crystal	space group	case	theory	remark	result
Sc2Pd2Sn	P4/mbm	-	LAK	-	electronic DOS in a window of about ±0.4 eV centered on the Fermi energy 0.466 states/eV per atom
tetragonal Y2NiZn7 intermetallic	P-4m2	-	HISS	-	electronic DOS in a window of about ±0.4 eV centered on the Fermi energy 0.455 states/eV per atom
monoclinic CoPt4Ni3 intermetallic	C2/m	-	GGA-PBEsol	-	electronic DOS in a window of about ±0.4 eV centered on the Fermi energy 1.291 states/eV per atom; spin polarization around the Fermi energy -52.89 %; maximum site-projected spin moment 1.959 μB
tetragonal Ca2IrPd3Ga4 intermetallic	P-4m2	neutral Ir_{i} defect, 30-atom host supercell	BEEF-vdW	-	electronic DOS in a window of about ±0.4 eV centered on the Fermi energy 0.409 states/eV per atom
tetragonal Ca2AuGa intermetallic	P4/mmm	neutral Vac_{Ga} defect, 32-atom host supercell	SCAN+rVV10	-	electronic DOS in a window of about ±0.4 eV centered on the Fermi energy 0.561 states/eV per atom
LaMnFeSi2	I-4m2	-	HSE	-	electronic DOS in a window of about ±0.4 eV centered on the Fermi energy 0.376 states/eV per atom; spin polarization around the Fermi energy -27.63 %; maximum site-projected spin moment 3.824 μB
La3YBiSb3	Amm2	-	BLYP	-	electronic DOS in a window of about ±0.4 eV centered on the Fermi energy 0.171 states/eV per atom
tetragonal calcium platinum gallium silicide Ca2Pt7GaSi3	I-4m2	neutral Vac_{Si} defect (5-fold site), 26-atom host supercell	r²SCAN	-	electronic DOS in a window of about ±0.4 eV centered on the Fermi energy 0.374 states/eV per atom
Hf2TiPt2Ni2As4	Pm	-	N12	-	electronic DOS in a window of about ±0.4 eV centered on the Fermi energy 0.378 states/eV per atom
titanium manganese telluride Ti2MnTe6	-	Cl_{Te} defect (next to 2 Mn and 1 Ti) in a sheet, substitution level 1/18	HSE	-	electronic DOS in a window of about ±0.4 eV centered on the Fermi energy 0.184 states/eV per atom; spin polarization around the Fermi energy 36.48 %; net spin magnetisation per cell 11.73 μB; maximum site-projected spin moment 4.270 μB
trigonal Ti2CuAl intermetallic	P3m1	neutral Vac_{Ti} defect (site 2 of 4), 32-atom host supercell	r²SCAN	-	electronic DOS in a window of about ±0.4 eV centered on the Fermi energy 0.922 states/eV per atom
tetragonal ScTa2Al4 intermetallic	I4/mmm	Cd_{Sc} defect, substitution level 1/4	r²SCAN-L	-	electronic DOS in a window of about ±0.4 eV centered on the Fermi energy 0.456 states/eV per atom
monoclinic scandium hafnium titanium nitride Sc3HfTi4N8	C2/m	-	r²SCAN	-	electronic DOS in a window of about ±0.4 eV centered on the Fermi energy 0.347 states/eV per atom; E_mix (ref. Sc3Hf5N8 and Sc3Ti5N8, both R-3m) 10.40 meV/atom
Zr2AgS4	I41/amd	neutral Zr vacancy, 28-atom cell	HSE	-	electronic DOS in a window of about ±0.4 eV centered on the Fermi energy 0.003 states/eV per atom
orthorhombic Mg4La2PdAu intermetallic	Amm2	Cu_{Au} defect, substitution level 1/4	r²SCAN	-	electronic DOS in a window of about ±0.4 eV centered on the Fermi energy 0.570 states/eV per atom
orthorhombic tantalum aluminum carbide Ta3AlC	Cmcm	Hf_{Ta} defect (15-fold site), 16.7% Hf doping	SG4	-	electronic DOS in a window of about ±0.4 eV centered on the Fermi energy 0.418 states/eV per atom
tetragonal La6YAl intermetallic	P4/mmm	neutral Vac_{Al} defect, 32-atom host supercell	r²SCAN	-	electronic DOS in a window of about ±0.4 eV centered on the Fermi energy 1.407 states/eV per atom
orthorhombic scandium germanide Sc3Ge4	Cmcm	neutral Vac_{Ge} defect (next to 2 Ge and 7 Sc), 42-atom host supercell	HISS	-	electronic DOS in a window of about ±0.4 eV centered on the Fermi energy 0.305 states/eV per atom
orthorhombic yttrium copper gallium germanide Y2Cu3GaGe4	C222	Li_{Cu} defect (4-fold site), substitution level 1/9	HSE	-	electronic DOS in a window of about ±0.4 eV centered on the Fermi energy 0.149 states/eV per atom
trigonal scandium cobalt zinc germanide ScCo2ZnGe2	P-3m1	Ga_{Zn} defect, substitution level 1/6	DFT-LDA	-	electronic DOS in a window of about ±0.4 eV centered on the Fermi energy 0.664 states/eV per atom
Hf4ZrTiN6	P3	neutral Zr-on-Hf antisite (site 2 of 2), 36-atom cell	HSE	-	electronic DOS in a window of about ±0.4 eV centered on the Fermi energy 0.217 states/eV per atom
orthorhombic NiTi intermetallic	Pnma	Mo_{Ti} defect, substitution level 1/16	BEEF-vdW	-	electronic DOS in a window of about ±0.4 eV centered on the Fermi energy 1.043 states/eV per atom
tetragonal Nb14FePt intermetallic	P4/mmm	neutral Vac_{Nb} defect (site 3 of 5), 32-atom host supercell	BEEF-vdW	-	electronic DOS in a window of about ±0.4 eV centered on the Fermi energy 0.894 states/eV per atom
tetragonal zirconium molybdenum silicide Zr2MoSi2	P4/mbm	neutral Vac_{Mo} defect, 30-atom host supercell	TPSS	-	electronic DOS in a window of about ±0.4 eV centered on the Fermi energy 0.431 states/eV per atom
tetragonal manganese vanadium oxide MnV2O4	I4_1/amd	Cr_{Mn} defect, substitution level 1/4	GGA-PBEsol	not the ground state	electronic DOS in a window of about ±0.4 eV centered on the Fermi energy 0.679 states/eV per atom; spin polarization around the Fermi energy 63.16 %; net spin magnetisation per cell 33.39 μB; maximum site-projected spin moment 3.962 μB
Sr2PtZn3Ga4	C222	Au substituting for Zn (5-fold site), 1 in 9	r²SCAN	-	electronic DOS in a window of about ±0.4 eV centered on the Fermi energy 0.404 states/eV per atom
orthorhombic AuCu4Sn3 intermetallic	Pmm2	-	r²SCAN	-	electronic DOS in a window of about ±0.4 eV centered on the Fermi energy 0.386 states/eV per atom
trigonal cesium lithium mercury fluoride CsLiHgF6	P312	neutral H_{i} defect, 27-atom host supercell	MS1	doubtful: the cells may differ in a second way, such as a distortion that only some of them made, so their differences needn't come from the stated change	electronic DOS in a window of about ±0.4 eV centered on the Fermi energy 0.384 states/eV per atom
tetragonal TaV2W3 intermetallic	P4/mmm	-	HISS	-	electronic DOS in a window of about ±0.4 eV centered on the Fermi energy 0.689 states/eV per atom
hexagonal FePd3 intermetallic	P6_3/mmc	Co_{Fe} defect, substitution level 1/6	HSE	-	electronic DOS in a window of about ±0.4 eV centered on the Fermi energy 0.435 states/eV per atom; spin polarization around the Fermi energy -47.10 %; net spin magnetisation per cell 24.43 μB; maximum site-projected spin moment 3.812 μB
tetragonal zirconium titanium vanadium nitride Zr2Ti2VN5	I4mm	neutral antisite vanadium on the Zr sublattice (site 1 of 2), 50-atom host supercell	r²SCAN+D3(BJ)-ATM	-	electronic DOS in a window of about ±0.4 eV centered on the Fermi energy 0.444 states/eV per atom; spin polarization around the Fermi energy 15.86 %; net spin magnetisation per cell 10.69 μB; maximum site-projected spin moment 1.682 μB
Ag2ZnGeTe4	I-42m	neutral Zn vacancy, 32-atom cell	TASK	-	electronic DOS in a window of about ±0.4 eV centered on the Fermi energy 0.364 states/eV per atom